Crystal, Case, Theory, Remark, "Fermi level, counted upwards from the conduction band minimum, at which the ion takes two electrons and parts into a neutral O vacancy and a distant ion (charge +1) [eV]"
substitutional F at the O site in low-density amorphous InGaZnO4 (ρ = 5.24 g/cm³), "on O site, pre-defect bond distances to Ga/Zn/In = 1.82/1.90/2.11 Å", DD-PBE0, a learned potential made the glass; not checked against measurements; one site in one model, -0.29